First-principles data

SiMe3(OEt) adsorbed on α-cristobalite SiO2(101) with 4.9 single silanols per nm², intact molecule, surface coverage 0.61 nm^-2 | r2SCAN+rVV10 (remark: this method missed its lab check) | adsorption energy (negative if bound): -0.87 eV
clean monoclinic ZrO2(-111), ordered monolayer of the thiol C10H5F17S (R-SH → RS* + H*, R = 1H,1H,2H,2H-perfluorodecyl, H* on a surface anion), packing density 3.38 molecules/nm², 3 per supercell | optB88-vdW on rev-vdW-DF2 geometries (remark: not checked against measurements; protons moved, so the layer isn't quite the equation's product) | reaction energy per molecule (from the uncoated surface and the gas, negative if favourable): -2.35 eV
hydroxylated bixbyite Y2O3(111), with 3.1 bridging OH per nm², reaction OH* + aniline → NHPh* + H2O (surface group's replacement), 1.94 nm² cell | rev-vdW-DF2//r2SCAN+rVV10 (remark: not checked against measurements; a higher saddle may lie on the way; the product isn't quite the equation's) | activation barrier (from the adsorbed state): 0.83 eV | transition-state energy (relative to the separated reactants): -0.38 eV | reverse barrier (from an intermediate): 0.25 eV | overall barrier (largest rise from any state to a later one, desorption included): 1.99 eV
isolated Ru adatom on Ta(110) under 3% biaxial compressive strain | r2SCAN+rVV10 (remark: this method missed its lab check on metal adatoms) | adsorption energy from the free atom (negative if bound): -6.881 eV